| formula | symmetry | system | functional | remark | result |
|---|---|---|---|---|---|
| In4Ga3P6As | Imm2, orthorhombic | Sn-for-P substitution (Sn(P)) (site 6 of 6), 1/12 substitution | PBEsol | - | calculated occupied-unoccupied gap 0.000 eV |
| Mg2CdZn2Te5 | I-4m2, tetragonal | (1 0 0) slab, t_film = 6.7 Å | r2SCAN | - | valence band maximum below the vacuum level 5.52 eV |
| ScAgSe2 | P2_12_12_1, orthorhombic | (0 0 1) slab, t_film = 6.5 Å | HSE06 | - | calculated bandgap energy 2.79 eV |
| Cs2ScAgF6 | Fm-3m, cubic | (1 1 0) slab, t_film = 6.3 Å | HSE06 | - | calculated smallest valence-to-conduction band gap at the same k-point 5.206 eV |
| ScPtNiGa | P-6m2 | (11-20) surface, 4.1 Å film | BEEF-vdW | doubtful: it includes the strain energy of another functional's geometry | surface energy σ 1.36 J/m^2 |
| AgCo2NiF8 | Cmmm, orthorhombic | - | SevenNet-0 (machine-learned potential) | not the ground state; without LO-TO splitting | highest optical phonon frequency at Γ 374 cm-1 |
| SrPbHf2O6 | Imm2, orthorhombic | neutral O vacancy defect (v(O)) (site 1 of 3), 30-atom host supercell, chemical potentials taken from the elemental phases | LDA | - | defect formation energy 6.68 eV |
| Mg8ScPt6 | R-3, rhombohedral | neutral C at an interstitial site (C(i)), calculated in a cell of 30 atoms | PBEsol | - | density of states N(E) averaged over approximately EF ± 0.4 eV 0.388 states/eV per atom |
| MgAu5As | P4/mmm, tetragonal | Zn-for-Au substitution (Zn(Au)) (10-fold site), 1/20 substitution | HSE06 | doubtful: it includes the strain energy of another functional's geometry | substitution energy E_sub -0.23 eV |
| V6AlGe | Pm-3, cubic | Ga-for-Ge substitution (Ga(Ge)), 1/4 substitution | BEEF-vdW | - | density of states N(E) averaged over approximately EF ± 0.4 eV 1.414 states/eV per atom; spin polarization P close to the Fermi level -5.55 %; total magnetic moment per cell 5.284 μB; maximum site-projected spin moment 0.186 μB |
| CaPdAl2Si | Fmm2 | - | r2SCAN | - | cell volume per atom 18.5 Å³ per atom |
| Mo4GaGeC2 | P-6m2, hexagonal | (11-20) slab, t_film = 4.6 Å | r2SCAN | - | density of states N(E) averaged over approximately EF ± 0.2 eV 0.636 states/eV per atom |
| Sr2AgAl | P2_1/m, monoclinic | - | LDA | - | density of states N(E) averaged over approximately EF ± 0.2 eV 0.762 states/eV per atom |
| Hf2Si | I4/mcm, tetragonal | Sc-for-Hf substitution (Sc(Hf)), 1/16 substitution | PBEsol | - | substitution energy E_sub 0.41 eV |
| YAlO3 | Pnma, orthorhombic | H-for-O substitution (H(O)) (5-fold site), doped with 8.33% hydrogen | revTPSS | - | total magnetic moment per cell 1 μB; maximum site-projected spin moment 0.233 μB |
| TaW3Mo4 | Immm | - | HSE06 | - | density of states N(E) averaged over approximately EF ± 0.2 eV 0.340 states/eV per atom |